Simulation summary

crystal, symmetry, system, theory, remark, result
Sr2FeNbO6, P21/c, "(010) surface, 11.1 Å film", PBEsol, not the ground state, ionization potential 4.7 eV
MgNi4Zn, F-43m, "neutral B interstitial, 24-atom cell", PBEsol, -, density of states within about 0.4 eV of the Fermi level 0.897 states/eV per atom
HfSeTi2, -, "thin film exposing the (110) face, slab thickness of about 10 Å, indexed in the ordered cell, Ti atoms nearest the surface replaced with V", PBEsol, -, mean distance to the nearest neighbour 2.542 Å; height between the outermost atoms 8.548 Å; distance from a replaced site to the nearest atom of the rest of the film 2.362 Å
CoRu2Sc3, "P4/mmm, no. 123", -, r²SCAN, -, theoretical band gap 0.0 eV
PdSb2Zr (100), "P4/nmm, no. 129", 6.3 Å slab, PET-OMAD-S (machine-learned potential), -, surface energy 1.0 J/m²
Fe4CoSi, P4/mmm, -, N12, doubtful: it includes the strain energy of another functional's geometry, formation energy -0.2 eV per atom
Ga3NPSb, Imm2, -, r2SCAN+D3(BJ)-ATM, -, density of states within about 0.2 eV of the Fermi level 0.172 states/eV per atom
scheelite-type barium tungstate, "I41/a, no. 88", "Hf_W, 1 out of 4", HSE06, doubtful: it includes the strain energy of another functional's geometry, substitution energy 2.5 eV